First-principles data

Formula & Space group & Theory & Mass per unit volume [g cm⁻³] & Energy relative to the most stable decomposition products [meV/atom] & Energy of cohesion [eV/atom] \\
\hline
NaAgCd$_{2}$F$_{6}$ & Pmc2$_{1}$ & r²SCAN+rVV10 & 5.56 & 45 & 3.53 \\